r²SCAN molecular dynamics predicts that the recoil ejection of AlF from the surface of pristine Al(100) after an uptake of 3.1 F atoms nm⁻² (kick along the outward normal to the group AlF as a whole, which has 3 Al-F bonds to the surface and whose Al lies 1.62 Å below the highest atom, 1.27 nm² cell at 0 K, one trajectory after a recoil of 8.665 eV, the departing fragment being the kicked atoms with any ligands that hung on them, less any that have broken away) has a magnetic moment within the departing fragment's atomic spheres at 8.83 fs of 0.00 μB, a magnetic moment within the departing fragment's atomic spheres at 20.6 fs of 0.00 μB, a magnetic moment within the departing fragment's atomic spheres at 35.71 fs of 0.25 μB, a magnetic moment within the departing fragment's atomic spheres at 182.38 fs of 0.00 μB, a magnetic moment within the departing fragment's atomic spheres at 199.02 fs of 0.00 μB and a magnetic moment within the departing fragment's atomic spheres at 335.87 fs of 0.00 μB.

r²SCAN molecular dynamics predicts that the recoil ejection of HfF from the surface of surface-fluorinated monoclinic HfO2(-111) (F areal density 18.3 nm⁻²) (kick along the outward normal to the group HfF as a whole, which has 3 Hf-O and 4 Hf-F bonds to the surface and whose Hf lies 1.78 Å below the highest atom, 1.31 nm² cell at 0 K, one trajectory after a recoil of 13.84 eV, the departing fragment being the kicked atoms with any ligands that hung on them, less any that have broken away) has a magnetic moment within the departing fragment's atomic spheres at 139.85 fs of 0.00 μB, a magnetic moment within the departing fragment's atomic spheres at 166.85 fs of 0.00 μB, a magnetic moment within the departing fragment's atomic spheres at 196.85 fs of 0.00 μB and a magnetic moment within the departing fragment's atomic spheres at 229.85 fs of 0.00 μB.

r²SCAN molecular dynamics gives the recoil ejection of W from the surface of pristine W(110) after an uptake of 7.1 F atoms nm⁻² (kick along the outward normal to the W atom, which has 10 W-W and 2 W-F bonds to the surface and lies 1.55 Å below the highest atom, 0.85 nm² cell at 0 K, one trajectory after a recoil of 11.98 eV, the departing fragment being the kicked atoms with any ligands that hung on them, less any that have broken away) a magnetic moment within the departing fragment's atomic spheres at 169.57 fs of 3.80 μB, a magnetic moment within the departing fragment's atomic spheres at 231.68 fs of 3.86 μB and a magnetic moment within the departing fragment's atomic spheres at 316.67 fs of 3.89 μB.

r²SCAN molecular dynamics gives the recoil ejection of ZrF from the surface of fluorinated monoclinic ZrO2(-111), with 18.0 F per nm² (kick along the outward normal to the group ZrF as a whole with ligands that it shared with its neighbours, which has 3 Zr-O, 3 Zr-F and 1 F-Zr bonds to the surface and whose Zr lies 2.30 Å below the highest atom, 1.33 nm² cell at 0 K, one trajectory after a recoil of 17.5 eV, the departing fragment being the kicked atoms with any ligands that hung on them, less any that have broken away) (remark: may be off, as the trajectory didn't conserve energy well) a magnetic moment within the departing fragment's atomic spheres at 94.34 fs of 0.00 μB, a magnetic moment within the departing fragment's atomic spheres at 121.93 fs of 0.00 μB, a magnetic moment within the departing fragment's atomic spheres at 156.41 fs of 0.00 μB, a magnetic moment within the departing fragment's atomic spheres at 216.1 fs of 0.00 μB, a magnetic moment within the departing fragment's atomic spheres at 278.72 fs of 0.00 μB and a magnetic moment within the departing fragment's atomic spheres at 326.72 fs of 0.00 μB.